Computed values

We ran HSE06 ΔSCF on a Si atom (bonded to 3 O at 1.61 to 1.62 Å and 1 Cl at 2.03 Å; bonded to the added Cl; 3.7 Å into the amorphous SiO2 from the interface) at an O dangling bond (backed by one Si) with Cl in place of the O (charge 0; 5.5 Å into the amorphous SiO2 from the interface) in a stack of Si(001)–SiO2 interface model 3 (remark: atoms' shifts narrowly missed their lab check; one small model of the interface; the frozen core made Si's shifts 12% too large in test molecules; includes this model's interface dipole) and found that its core-level Si 2p binding-energy shift (relative to the mean line inside the Si without the defect) is 4.19 eV.
We ran PBEsol ΔSCF on HSE06 geometries on a Si atom (bonded to 4 O at 1.59 to 1.66 Å; 2.4 Å from the defect's centre; 3.1 Å into the amorphous SiO2 from the interface at the C face (000-1) of 4H-SiC) at an O vacancy (charge +1; spin moment 1 μB; 5.4 Å into the amorphous SiO2 from the interface at the C face (000-1) of 4H-SiC) in a stack of 4H-SiC with a nitrided SiO2 dielectric on its polar faces (remark: atoms' shifts narrowly missed their lab check; one small model of the interface; the mean of any spin-split line; the carrier is trapped on other atoms nearby; the frozen core made Si's shifts 12% too large in test molecules) and found that its core-level Si 2p binding-energy shift (relative to the same atom without the defect) is 0.06 eV.
We ran r2SCAN ΔSCF on HSE06 geometries on a Si atom (bonded to 3 O at 1.62 to 1.64 Å and 1 Si at 2.42 Å; 1.4 Å from the defect's centre; 6.1 Å into the amorphous SiO2 from the interface) at an O vacancy (charge 0; 6.2 Å into the amorphous SiO2 from the interface) in a stack of monoclinic HfO2(001)/amorphous SiO2 stack (remark: atoms' shifts narrowly missed their lab check; one small model of the interface; the frozen core made Si's shifts 12% too large in test molecules) and found that its core-level Si 2p binding-energy shift (relative to the same atom without the defect) is -0.74 eV.
We ran HSE06 ΔSCF on a Si atom (bonded to 3 O at 1.63 to 1.65 Å and 1 Si at 2.38 Å; 2.2 Å from the defect's centre; 0.1 Å into the amorphous SiO2 from the interface) at a Si vacancy (charge 0; 2.0 Å into the Si0.75Ge0.25 from the interface) in a stack of SiO2 on the (001) surface of Si0.75Ge0.25 constrained in plane to the silicon lattice (remark: atoms' shifts narrowly missed their lab check; one small model of the interface; the alloy is an ordered stand-in; atoms move off their sites; the frozen core made Si's shifts 12% too large in test molecules) and found that its core-level Si 2p binding-energy shift (relative to the same atom without the defect) is 0.88 eV.
We ran PBEsol ΔSCF on HSE06 geometries on a Si atom (bonded to 2 O at 1.68 to 1.69 Å, 1 N at 1.71 Å and 1 Si at 2.36 Å; 1.4 Å from the defect's centre; 0.3 Å into the amorphous SiO2 from the interface) at an O vacancy (charge -2; 0.4 Å into the amorphous SiO2 from the interface) in a stack of SiO2 with an underlying Si3N4 layer (remark: atoms' shifts narrowly missed their lab check; one small model of the interface; the carrier is trapped on other atoms nearby; the frozen core made Si's shifts 12% too large in test molecules) and found that its core-level Si 2p binding-energy shift (relative to the same atom without the defect) is -2.41 eV, its initial-state part of the Si 2p shift (relative to the same atom without the defect) is -1.60 eV and its final-state (screening) part of the Si 2p shift (relative to the same atom without the defect) is -0.81 eV.
We ran HSE06 ΔSCF on a Si atom (bonded to 1 H at 1.72 Å and 4 Si at 2.33 to 2.52 Å; bonded to the added H; 7.4 Å into the Si from the Si/SiO2 interface at the channel's upper face) at interstitial H (charge -1; 7.4 Å into the Si from the Si/SiO2 interface at the channel's lower face) in a stack of Hf0.5Zr0.5O2/SiO2 gate stack on Si(001) (remark: atoms' shifts narrowly missed their lab check; one small model of the interface; the frozen core made Si's shifts 12% too large in test molecules) and found that its core-level Si 2p binding-energy shift (relative to the mean line inside the Si without the defect) is -0.44 eV.
We ran HSE06 ΔSCF on a Si atom (bonded to 1 O at 1.62 Å, 1 F at 1.64 Å and 2 Si at 2.34 to 2.38 Å; bonded to the added F; 0.4 Å into the Si0.75Ge0.25 from the Si0.75Ge0.25/SiO2 interface at the channel's upper face) at an O vacancy with added 2 F (charge 0; 0.2 Å into the Si0.75Ge0.25 from the Si0.75Ge0.25/SiO2 interface at the channel's upper face) in a stack of HfO2/SiO2 on Si0.75Ge0.25(001) strained to Si (remark: atoms' shifts narrowly missed their lab check; one small model of the interface; the alloy is an ordered stand-in; the frozen core made Si's shifts 12% too large in test molecules) and found that its core-level Si 2p binding-energy shift (relative to the mean line inside the Si0.75Ge0.25 without the defect) is 2.26 eV.
When a Si atom (bonded to 1 F at 1.57 Å and 3 O at 1.59 to 1.61 Å; bonded to the added F; 3.7 Å into the amorphous SiO2 from the interface) at an O vacancy with added 2 F (charge 0; 5.3 Å into the amorphous SiO2 from the interface) in a stack of a-SiO2-coated a-InGaZnO4 (model structure 2) is calculated with PBEsol ΔSCF on HSE06 geometries (remark: atoms' shifts narrowly missed their lab check; one small model of the interface; the frozen core made Si's shifts 12% too large in test molecules), the core-level Si 2p binding-energy shift (relative to the same atom without the defect) is 0.30 eV, the initial-state part of the Si 2p shift (relative to the same atom without the defect) is 0.18 eV and the final-state (screening) part of the Si 2p shift (relative to the same atom without the defect) is 0.12 eV.
When a Si atom (bonded to 2 O at 1.58 to 1.64 Å and 2 N at 1.74 to 1.77 Å; bonded to the added O; 2.0 Å into the amorphous Si4O5N2 from the interface) at a Si dangling bond (backed by two N and one O) with added O (charge -1; 2.7 Å into the amorphous Si4O5N2 from the interface) in a stack of Si4O5N2-covered Si(001) is calculated with HSE06 ΔSCF (remark: atoms' shifts narrowly missed their lab check; one small model of the interface; the frozen core made Si's shifts 12% too large in test molecules; includes this model's interface dipole), the core-level Si 2p binding-energy shift (relative to the mean line inside the Si without the defect) is 2.24 eV.